Computed values

rhombohedral O6Ta3Zr (space group R-3) was studied in GGA-PBEsol, where its bulk modulus equals 146 GPa. Within PET-OMat-S (machine-learned potential), Ba2CuAg (space group R3m) is found to have a bulk modulus of 10 GPa. orthorhombic GaMg3Sr (space group Cmcm) was studied in PET-MAD-S 1.6 (machine-learned potential), where its bulk modulus equals 32 GPa. rhombohedral AgN2NaO6 (space group R-3) was studied in PBEsol+D3(BJ), where its bulk modulus equals 41 GPa. cubic As2Mg6NP (space group Fm-3m) was studied in GGA-PBEsol, where its bulk modulus equals 71 GPa. monoclinic As2PSb3Sc6 (space group C2/m) was studied in MACE-MPA-0 (machine-learned potential), where its bulk modulus equals 74 GPa. Within PET-MAD-S 1.6 (machine-learned potential), cubic AlCZr3 (space group Pm-3m) is found to have a bulk modulus of 129 GPa. ZrRu2Sn (space group Fm-3m) was studied in PET-OMAD-S (machine-learned potential), where its bulk modulus equals 197 GPa.